amorphous InGaZnO4 of low density (4.75 g/cm³), O atom (neighbours Ga at 1.82 Å (which has 4 O), Zn at 1.98 Å (4 O), In at 2.04 Å (5 O); 2.95 Å from the defect) at interstitial H (charge -1; as H on metal; nearest metals In at 1.8 Å, Ga at 2.8 Å, In at 3.1 Å, In at 3.1 Å and Zn at 3.2 Å) / LAK ΔSCF on r2SCAN geometries (remark: not checked against measurements; a learned potential made the glass; usually not the lowest form at this charge; without the cell's charged background, about 0.2 eV higher per unit of positive charge) / O 1s chemical shift in binding energy, referenced to the average of all O sites in the defect-free film: -0.75 eV